DFT results

Compound & Case & Theory & Remark & Force constant k of the Pd–As stretch (4 nearest As atoms) [eV/Å²] \\
\hline
zinc blende GaAs & Pd_Ga, charge state -1 & hybrid DFT (HSE06) & rough, as its electronic state depends on the k-points; rough, as an atom is too loosely held to be harmonic; the force constants are rough & 5.8 \\